DFT results

Crystal  Symmetry  System  Method  Remark  DOS within ~0.4 eV of E_F [states/eV per atom]
Ir4AgCu  Amm2  -  GAM  -  1.310
NiCu15  P-6m2  -  DFT (r2SCAN)  -  0.352
NiHfP2  P4/nmm  neutral C interstitial, 32-atom supercell  DFT (r2SCAN)  doubtful: the average over energy may be far from the value at the Fermi level itself, and can even change the other way  0.371
cubic NbC  -  substitutional P on the C site, 1 of 27 replaced  DFT (PBEsol)  -  0.377
Ru6IrAg  P4/mmm  -  r²SCAN-L  -  1.206
GeSi12C3  Cm  substitutional N on the C site (site 1 of 3), 1 of 6 replaced  DFT (r2SCAN)  doubtful: the cells may differ in a second way, such as a distortion that only some of them made, so their differences needn't come from the stated change  0.093
TiAl6  C2/m  neutral Ti monovacancy, 56-atom supercell  vdW-DF-C09  -  0.607
Hf2VC3  P-3m1  substitutional N on the C site (next to 3 Hf and 3 V), 1 of 12 replaced  MS-PBEl  -  0.324
Hf4Co7Ge6  Im-3m  -  HISS  -  0.423
orthorhombic RuB2  -  -  rev-vdW-DF2  -  0.255
Nb9AlB17  Cm  middle impurity pair  hybrid DFT (HSE06)  -  0.295
ZrTiSe4  P2/m  -  r²SCAN+D3(BJ)-ATM  -  0.174